Computed values

We ran r²SCAN+rVV10 on melt-quenched amorphous silicon aluminum oxynitride (Al/(Si+Al) = 0.11, N/(N+O) = 0.56) (remark: a learned potential made the glass; this method failed its lab check; its conductivities tend to be low) and found that its κ_AF(100 K) is 0.474 W/mK, its κ_AF(150 K) is 0.748 W/mK, its κ_AF(200 K) is 0.956 W/mK, its κ_AF(250 K) is 1.11 W/mK, its κ_AF(400 K) is 1.39 W/mK and its κ_AF(500 K) is 1.49 W/mK.
We ran r²SCAN+rVV10 on melt-quenched amorphous Hf0.4Ta0.35Si0.25O2.17 (remark: a learned potential made the glass; this method failed its lab check; its conductivities tend to be low) and found that its κ_AF(600 K) is 0.796 W/mK.
When melt-quenched amorphous silicon oxynitride (N/(N+O) = 0.19) is calculated with r²SCAN+rVV10 (remark: a learned potential made the glass; this method failed its lab check; its conductivities tend to be low), the κ_AF(100 K) is 0.447 W/mK, the κ_AF(150 K) is 0.657 W/mK, the κ_AF(200 K) is 0.808 W/mK, the κ_AF(250 K) is 0.919 W/mK, the κ_AF(400 K) is 1.12 W/mK and the κ_AF(500 K) is 1.19 W/mK.
When melt-quenched amorphous Ge0.42As0.17Sb0.1Te0.31 is calculated with r²SCAN+rVV10 (remark: a learned potential made the glass; this method failed its lab check; its conductivities tend to be low), the κ_AF(600 K) is 0.173 W/mK.